First-principles data

crystal  space group  system  theory  remark  surface energy σ [J m-2]
La2W2O9(111) slab  Pbcn  -  r2SCAN  -  0.8
garnet-type Ca3Dy2Ge3O12(110) slab  -  -  r2SCAN  -  1.7
TaO2(001) slab  I4_1/a  -  r2SCAN  -  1.3
K6BaTh6F30  R-3  (10-11) surface  r2SCAN  may be polar  0.6
MnIn2I4(211) slab  I-42m  -  r2SCAN+U+rVV10  -  0.1
SrWO4(110) slab  P2_1/c  -  r2SCAN+rVV10  -  0.5
Li3NbSe4(010) slab  Pna2_1  -  r2SCAN+rVV10  perhaps lowered by a distortion  0.3
MoAs2Se(103) slab  P-1  -  r2SCAN  -  0.6
Al2CS  C222  (110) surface  r2SCAN  -  1.7
Ta3Re3N(210) slab  Fd-3m  -  r2SCAN  -  3.0
Ti2Pt2AlSb  P-4m2  (001) surface  r2SCAN  may be polar  1.7
CsAgZrS3(112) slab  Cmcm  -  r2SCAN+rVV10  -  0.6
Mg2CdAs2  Pmma  (011) surface  r2SCAN  -  0.5
BiAuTe(201) slab  P2_13  -  r2SCAN  -  0.4
W2NiRh2Ir3  Amm2  (001) surface, no spin  r2SCAN  -  2.6
Zn12AuHf11O36(-212) slab  P1  -  r2SCAN  -  1.3
Ca3Hf5C5O3(001) slab  P4/mmm  -  PBEsol  -  0.6
ZrGeSb  P4/nmm  (001) surface  r2SCAN  -  0.8
Ni3Sn(201) slab  Pmmn  no spin  r2SCAN  -  1.6
ordered NiGe0.5Si0.5(011) slab  P2_1/m  no spin  r2SCAN  -  1.5
K2HfTe3  C2/m  (10-1) surface  r2SCAN+rVV10  -  0.3
ordered In0.8Ga0.2As(11-20) slab  R3m  -  r2SCAN+rVV10  -  0.7
orthorhombic perovskite BaCeO3(010) slab  Pnma  -  r2SCAN  -  0.9
CoGe2  I4/mcm  (101) surface  r2SCAN  -  0.9
BiW2S4Cl2F(001) slab  P1  -  r2SCAN  -  0.0
ZrSnO4(11-1) slab  P2/c  -  PBEsol  -  1.2
Ta3NbNi2  Cmmm  (021) surface, no spin  r2SCAN  -  2.9
TiAl2Ge  I-4m2  (110) surface  LDA  -  1.5
LaCuSb2(116) slab  I4/mmm  -  r2SCAN  -  0.8
Y2Hf3N6(10-1) slab  C2/m  -  r2SCAN  -  1.2
BaAuSi(10-12) slab  P6_3/mmc  -  r2SCAN  -  0.6
NiTi4S8(100) slab  F-43m  no spin  r2SCAN  -  0.4